one Nb atom on free-standing pristine monolayer 1H-WSe2, where it lands by r²SCAN+rVV10 → Bader charge of Nb 0.78 e, Hirshfeld moment of Nb 3.11 μB, net spin moment 5 μB, shortest Nb-Se distance 2.54 Å, shortest Nb-W distance 3.14 Å
MoSi2 (I4/mmm, No. 139), Mo-site Nb at a (110) planar stacking fault (SF), one half-crystal displaced by 1/4[1-11] relative to the other by r²SCAN → Bader charge of Nb (on the site nearest the fault plane) 0.76 e, distance from Nb to its nearest atom (on the site nearest the fault plane) 2.586 Å, Bader charge of Nb (far from the fault) 0.75 e, distance from Nb to its nearest atom (far from the fault) 2.615 Å, relaxation volume (far from the fault) 3.4 Å³
single Nb atom on free-standing ML 1H-MoS2 with an in-plane S divacancy, both vacancies in the top face at adjacent sites, adsorption minimum, atom coming from beneath the sheet by r²SCAN+rVV10 → Bader charge of Nb 1.17 e, Hirshfeld moment of Nb 2.59 μB, net spin moment 5 μB, shortest Nb-S distance 2.43 Å, shortest Nb-Mo distance 3.16 Å
Ru (Fm-3m, No. 225), Nb solute atom at an Ru lattice site, coherent TB on (111), by r²SCAN → Bader charge of Nb (on the site nearest the fault plane) 1.32 e, distance from Nb to its nearest atom (on the site nearest the fault plane) 2.696 Å, Bader charge of Nb (far from the fault) 1.31 e, distance from Nb to its nearest atom (far from the fault) 2.714 Å, relaxation volume (far from the fault) 4.2 Å³
Co (P63/mmc, No. 194), brittle cleavage along a (0001) sheet of Nb solutes occupying Co lattice sites, niobium sheet concentration 4.78/nm², equivalent to 1 in every 4 primitive planar cells, neutral supercell, to be split at an interlayer distance of 1.98 Å, Nb in the still intact crystal by PBEsol → Bader charge of Nb 1.03 e, shortest Nb-Co distance 2.457 Å, magnetic moment of Nb 0.40 μB, expansion normal to the sheet 0.15 Å
Al (Fm-3m, No. 225), Nb substituting for Al at an intrinsic stacking fault (ISF) on (111) by r²SCAN (VASP) → Bader charge of Nb (on the site nearest the fault plane) -0.3 e, shortest Nb-Al distance (on the site nearest the fault plane) 2.801 Å, displacement of Nb off its site (on the site nearest the fault plane) 0.08 Å, Bader charge of Nb (far from the fault) -0.4 e, shortest Nb-Al distance (far from the fault) 2.815 Å, displacement of Nb off its site (far from the fault) 0.00 Å
amorphous Al2O3 with 7.2 OH per nm², Nb atom (bonded to 5 Cl, and to O of the surface) of intact adsorbed NbCl5, coverage 0.90 per nm² by r²SCAN on r²SCAN+rVV10 geometries (remark: one small patch, and a learned potential made the glass; the surface is metastable, as it has a lower form) → Bader charge of Nb (ground state) 2.47 e
Al3Sc (Pm-3m), Nb on Sc's site at the antiphase boundary on (111), with a shift of 1/2[1-10] by r²SCAN (VASP) → Bader charge of Nb (on the site nearest the fault plane) -0.4 e, shortest Nb-Al distance (on the site nearest the fault plane) 2.725 Å, displacement of Nb off its site (on the site nearest the fault plane) 0.08 Å, Bader charge of Nb (far from the fault) -0.3 e, shortest Nb-Al distance (far from the fault) 2.859 Å, displacement of Nb off its site (far from the fault) 0.01 Å
TaSi2 (P6222, No. 180), Ta-site Nb at a (0001) planar stacking fault (SF), one half-crystal displaced by 1/6[2-1-10] relative to the other by r²SCAN → Bader charge of Nb (on the site nearest the fault plane) 0.89 e, distance from Nb to its nearest atom (on the site nearest the fault plane) 2.635 Å, Bader charge of Nb (far from the fault) 0.90 e, distance from Nb to its nearest atom (far from the fault) 2.604 Å, relaxation volume (far from the fault) 0.4 Å³
one Nb atom on free-standing monolayer h-BN with a four-atom hole (one N and its three neighbours) whose 6 rim atoms are replaced by O, where it lands by r²SCAN+rVV10 → Bader charge of Nb 0.18 e, Hirshfeld moment of Nb 4.43 μB, net spin moment 5 μB, shortest Nb-O distance 2.29 Å
one Nb atom on free-standing monolayer 1H-TaS2 with one S vacancy in the upper face, where it lands from above by rev-vdW-DF2 → Bader charge of Nb 0.72 e, Hirshfeld moment of Nb 0.00 μB, net spin moment 0 μB, shortest Nb-S distance 2.40 Å, shortest Nb-Ta distance 2.67 Å
RuAl (Pm-3m), Nb on Al's site at the antiphase boundary on (110), with a shift of 1/2[1-11], after sliding sideways from the ideal structure by r²SCAN → Bader charge of Nb (on the site nearest the fault plane) 1.22 e, distance from Nb to its nearest atom (on the site nearest the fault plane) 2.567 Å, distance from Nb to its nearest atom (far from the fault) 2.622 Å, relaxation volume (far from the fault) 5.3 Å³
Nb_Ta in a-Ta4N5, averaged over sites by r²SCAN (remark: a learned potential made the glass) → Bader charge of Nb 1.75 e, Bader volume of Nb 12.4 Å³, magnetic moment of Nb 0.0 μB, distance from Nb to its nearest atom 2.08 Å
interstitially incorporated Nb in amorphous TiN, starting positions at the largest voids, after relaxation, mean over sites by r²SCAN (remark: a learned potential made the glass) → Bader charge of Nb (at the easiest hop's saddle) 1.20 e, Bader volume of Nb (at the easiest hop's saddle) 15.2 Å³, magnetic moment of Nb (at the easiest hop's saddle) 0.0 μB, distance from Nb to its nearest atom (at the easiest hop's saddle) 2.04 Å
gaseous niobium pentafluoride (NbF5), Nb atom (bonded to 5 F), isolated molecule by r²SCAN on r²SCAN+rVV10 geometries → Bader charge of Nb (ground state) 3.04 e, Bader charge of Nb (with the core hole, counting its charge) 3.00 e
Cu (Fm-3m, No. 225), brittle cleavage along a (111) sheet of Nb solutes occupying Cu lattice sites, Γ_Nb = 4.52 nm⁻² (1 per 4 primitive 2D cells), cell charge q = 0, cut between atomic planes spaced by 2.06 Å, post-cleavage state with Nb on the geometry-optimized surface by r²SCAN → Bader charge of Nb 0.91 e, shortest Nb-Cu distance 2.556 Å, height of Nb above the outermost host atom 0.38 Å, magnetic moment of Nb 0.79 μB
(101)-oriented α-cristobalite SiO2 with a single-silanol surface concentration of 4.9 × 10¹⁴ cm⁻², Nb atom (bonded to 5 F, and to O of the surface) of intact adsorbed NbF5, surface concentration Γ = 0.61 nm⁻² by r²SCAN on r²SCAN+rVV10 geometries (remark: less sure, as electrons probably drifted into a level that the hole pulls down) → Bader charge of Nb (with the core hole, counting its charge) 3.02 e, adsorbate's gain of Bader electrons with the core hole (which overstates the charge transfer) 0.18